{"compound": "tetragonal polymorph of Hf0.5Zr0.5O2 (P42/nmc) with cerium replacing 3.12% of the host cations", "system": "σ = 0, single SQS configuration, Zr16Hf15CeO64", "method": "r2SCAN+rVV10", "ECN of Ce": 7.6, "average first-shell bond length of Ce [Å]": 2.288, "ECN of Hf": 6.6, "average first-shell bond length of Hf [Å]": 2.140, "ECN of Zr": 6.7, "average first-shell bond length of Zr [Å]": 2.156}
{"compound": "tetragonal (P42/nmc) Hf0.5Zr0.5O2 with Y on 6.25% of the cation sites, Ce on 3.12% of the cation sites and compensating vacancies on 1.56% of the O sites", "system": "stress-free, one quasi-random Zr15Hf14Y2CeO63 cell", "method": "r2SCAN+rVV10", "ECN of Ce": 7.8, "average first-shell bond length of Ce [Å]": 2.318, "ECN of O": 3.4, "average first-shell bond length of O [Å]": 2.161}
{"compound": "cerium-doped ZrO2, monoclinic P21/c polymorph, 6.25% cation-site doping", "system": "epitaxially strained to the (001) plane of the polar phase at -1% biaxial strain, in its own lowest-energy orientation, single Zr30Ce2O64 SQS", "method": "r2SCAN+rVV10", "ECN of Ce": 6.6, "average first-shell bond length of Ce [Å]": 2.241, "ECN of Zr": 6.7, "average first-shell bond length of Zr [Å]": 2.135, "ECN of O": 3.4, "average first-shell bond length of O [Å]": 2.140}
{"compound": "antipolar orthorhombic Pbca Hf0.5Zr0.5O2 with a cerium cation fraction of 6.25%", "system": "epitaxially strained to the (111) plane of the polar phase at +1% biaxial strain, in its own lowest-energy orientation, single Hf15Zr15Ce2O64 SQS", "method": "r2SCAN+rVV10", "ECN of Ce": 6.8, "average first-shell bond length of Ce [Å]": 2.274, "ECN of Hf": 6.9, "average first-shell bond length of Hf [Å]": 2.146, "ECN of Zr": 6.8, "average first-shell bond length of Zr [Å]": 2.159}
{"compound": "tetragonal polymorph of HfO2 (P42/nmc) with cerium replacing 6.25% of the host cations", "system": "epitaxially strained to the (111) plane of the polar phase at +3% biaxial strain, in its own lowest-energy orientation, single Hf30Ce2O64 SQS", "method": "r2SCAN+rVV10", "remark": "the tetragonal cell is distorted, and is tetragonal only on average", "ECN of Ce": 7.1, "average first-shell bond length of Ce [Å]": 2.291, "ECN of Hf": 6.4, "average first-shell bond length of Hf [Å]": 2.132, "ECN of O": 3.3, "average first-shell bond length of O [Å]": 2.140}
{"compound": "non-polar orthorhombic (Pbcn) HfO2 with Ce on 12.5% of the cation sites, with the dopants filling adjacent cation planes in turn, normal to the polar phase's c axis", "system": "stress-free, Hf28Ce4O64 cell", "method": "r2SCAN+rVV10", "ECN of Ce": 5.9, "average first-shell bond length of Ce [Å]": 2.242, "ECN of Hf": 5.8, "average first-shell bond length of Hf [Å]": 2.084, "ECN of O": 2.9, "average first-shell bond length of O [Å]": 2.097}
{"compound": "tetragonal polymorph of Hf0.5Zr0.5O2 (P42/nmc) with cerium replacing 12.5% of the host cations", "system": "epitaxially strained to the (111) plane of the polar phase at -2% biaxial strain, in its own lowest-energy orientation, single Hf14Zr14Ce4O64 SQS", "method": "r2SCAN+rVV10", "remark": "the tetragonal cell is distorted, and is tetragonal only on average", "ECN of Ce": 7.4, "average first-shell bond length of Ce [Å]": 2.292, "ECN of Hf": 6.4, "average first-shell bond length of Hf [Å]": 2.127, "ECN of Zr": 6.5, "average first-shell bond length of Zr [Å]": 2.147}
{"compound": "rutile-structured TiO2 with Ti-site Ce substitution (1 in 8 f.u.)", "system": "stress-free, space group Cm", "method": "r2SCAN+rVV10", "remark": "not checked against measurements; its symmetry isn't settled", "ECoN(Ce)": 6, "maximum displacement d_max of Ce from its ideal site [Å]": 0.01, "maximum displacement d_max of O from its ideal site [Å]": 0.27}
{"compound": "tetragonal (P42/nmc) ZrO2 with Ce on 12.5% of the cation sites", "system": "stress-free, one quasi-random Zr28Ce4O64 cell", "method": "r2SCAN+rVV10", "ECN of Ce": 7.5, "average first-shell bond length of Ce [Å]": 2.295, "ECN of Zr": 6.7, "average first-shell bond length of Zr [Å]": 2.162, "ECN of O": 3.4, "average first-shell bond length of O [Å]": 2.177}
{"compound": "Ce-doped polar orthorhombic HfO2 (Pca2₁) with Ce on 37.5% of cation sites", "system": "σ = 0, single SQS configuration, Hf20Ce12O64", "method": "r2SCAN+rVV10", "remark": "the polar phase is strongly distorted", "ECN of Ce": 6.9, "average first-shell bond length of Ce [Å]": 2.287, "ECN of Hf": 6.6, "average first-shell bond length of Hf [Å]": 2.144, "ECN of O": 3.3, "average first-shell bond length of O [Å]": 2.185}
{"compound": "tetragonal polymorph of Hf0.5Zr0.5O2 (P42/nmc) with cerium replacing 6.25% of the host cations", "system": "σ = 0, single SQS configuration, Hf15Zr15Ce2O64", "method": "r2SCAN+rVV10", "ECN of Ce": 7.6, "average first-shell bond length of Ce [Å]": 2.292, "ECN of Hf": 6.6, "average first-shell bond length of Hf [Å]": 2.141, "ECN of Zr": 6.8, "average first-shell bond length of Zr [Å]": 2.159}